Computed values

[PBE0-D3(BJ)/SMD//B3LYP-D4] Si–O bond scission by H2F3⁻(aq) in the As-doped oxide cluster model Si(OH)3-OAs(OH)2, 3 further explicit waters, etchant at 1 mol/L, associative path (remark: this method missed its lab check; in ωB97M-V/SMD it lies below a neighboring minimum, so is no barrier from that side): Gibbs energy of the third transition state relative to the separated reactants (Si-O breaks and H transfer, 25 °C) = 26.1 kJ/mol
[PBE0-D3(BJ)/SMD//B3LYP-D4] the aqueous cleavage of the W-O bond of WO2(OH)-OWO2OH (a cluster model of WO3) by HF, 2 further explicit waters, etchant at 1 mol/L, a path on which the metal first binds the new group (remark: this method missed its lab check; no saddle was found, so a constrained structure stands in for it; includes the metal's uptake of water; the metal may hold too few waters; forms with a further bridge, which can be much lower, were left out): Gibbs energy of the third transition state relative to the separated reactants (W-O breaks, 25 °C) = 15.1 kJ/mol
[LC-ωPBE-D3(BJ)/SMD//B3LYP-D4] aqueous scission of the silicon–oxygen bond in SiF3-OSiH3 (a molecular model for SiO2) by H3PO4 in the presence of H3O⁺, 3 further explicit waters, etchant at 1 mol/L, its parts already together, associative path (remark: this method missed its lab check; no saddle was found, so a constrained structure stands in for it): Gibbs energy of the third transition state relative to the separated reactants (Si-O breaks, 25 °C) = 58.7 kJ/mol
[DLPNO-CCSD(T)/CBS//B3LYP-D4 plus ωB97M-V/SMD solvation] Si–N bond cleavage by aqueous OH⁻ in the silicon nitride cluster model Si(OH)3-NHSiH3, 2 further explicit waters, etchant at 1 mol/L, associative path (remark: this method missed its lab check; in ωB97M-V/SMD it lies below a neighboring minimum, so is no barrier from that side): Gibbs energy of the third transition state relative to the separated reactants (Si-N breaks and H transfer, 25 °C) = 30.0 kJ/mol
[ωB97M-V/C-PCM//B3LYP-D4] the aqueous cleavage of the Ge-N bond of GeF3-NH2 (a cluster model of the oxidised surface of a nitride of Ge) by H2O2 (keeping its O-O bond), 3 further explicit waters, etchant at 1 mol/L, associative path (remark: this method missed its lab check; in ωB97M-V/SMD it lies below a neighboring minimum, so is no barrier from that side): Gibbs energy of the third transition state relative to the separated reactants (H transfer, 25 °C) = 0.9 kJ/mol
[ωB97M-V/C-PCM//B3LYP-D4] HF-induced splitting of SiH2(GeH3)-GeH3 (SiGe model cluster) at its Si–Ge bond under aqueous conditions, 6 further explicit waters, etchant at 1 mol/L, associative path (remark: this method missed its lab check; in ωB97M-V/SMD it lies below a neighboring minimum, so is no barrier from that side): Gibbs energy of the third transition state relative to the separated reactants (H transfer, 25 °C) = 98.7 kJ/mol
[DLPNO-CCSD(T)/CBS//B3LYP-D4 plus ωB97M-V/SMD solvation] the aqueous cleavage of the Si-N bond of Si(OH)3-NHSiH3 (a cluster model of silicon nitride) by F⁻, 2 further explicit waters, etchant at 1 mol/L, associative path (remark: this method missed its lab check; in ωB97M-V/SMD it lies below a neighboring minimum, so is no barrier from that side): Gibbs energy of the third transition state relative to the separated reactants (H transfer, 25 °C) = 51.5 kJ/mol, Gibbs energy of the fourth transition state relative to the separated reactants (Si-N breaks, 25 °C) = 35.7 kJ/mol
[PBE0-D3(BJ)/SMD//B3LYP-D4] Si–N bond cleavage by aqueous HF2⁻ in the silicon nitride cluster model Si(NH2)2(OH)-NHSiH3, 4 further explicit waters, etchant at 1 mol/L, associative path (remark: this method missed its lab check; in ωB97M-V/SMD it lies below a neighboring minimum, so is no barrier from that side): Gibbs energy of the third transition state relative to the separated reactants (H transfer, 25 °C) = 23.4 kJ/mol, Gibbs energy of the fourth transition state relative to the separated reactants (Si-N breaks, 25 °C) = 10.1 kJ/mol
[LC-ωPBE-D3(BJ)/SMD//B3LYP-D4] wet-etch step in which aqueous HF cleaves the Si-Si bond of the Si(OH)3-Si(SiH3)2GeH3 cluster representing SiGe, 3 further explicit waters, etchant at 1 mol/L, associative path (remark: this method missed its lab check; in ωB97M-V/SMD it lies below a neighboring minimum, so is no barrier from that side): Gibbs energy of the third transition state relative to the separated reactants (H transfer, 25 °C) = 41.8 kJ/mol
[r2SCAN-D4/SMD//B3LYP-D4] cleavage of the Zr–O bond of Zr(OSiH3)2(OH)–OSiH3, a molecular model of zirconium silicate, by HF together with H3O⁺ in water, 3 further explicit waters, etchant at 1 mol/L, its parts already together, a path on which the metal first binds the new group (remark: this method missed its lab check; includes the metal's uptake of water; the metal may hold too few waters; forms with a further bridge, which can be much lower, were left out): Gibbs energy of the third transition state relative to the separated reactants (Zr-O breaks, 25 °C) = -46.8 kJ/mol, Gibbs energy of the product complex relative to the separated reactants (25 °C) = -60.3 kJ/mol
[PBE0-D3(BJ)/SMD//B3LYP-D4] aqueous cleavage of the Sn-O bond of Sn(CH3)(OH)2-OSn(OH)2CH3 (a cluster model of a tin-oxo resist) by H2PO4⁻, 3 further explicit waters, etchant at 1 mol/L, a path on which the metal first binds the new group (remark: this method missed its lab check; no saddle was found, so a constrained structure stands in for it; includes the metal's uptake of water; the metal may hold too few waters; forms with a further bridge, which can be much lower, were left out): Gibbs energy of the third transition state relative to the separated reactants (Sn-O forms and Sn-O breaks, 25 °C) = -14.4 kJ/mol
[ωB97M-V/C-PCM//B3LYP-D4] the aqueous cleavage of the Si-Si bond of SiF3-SiH2PH2 (a cluster model of phosphorus-doped silicon) by OH⁻, 3 further explicit waters, etchant at 1 mol/L, associative path (remark: this method missed its lab check; in ωB97M-V/SMD it lies below a neighboring minimum, so is no barrier from that side): Gibbs energy of the third transition state relative to the separated reactants (2 H transfers, 25 °C) = -22.5 kJ/mol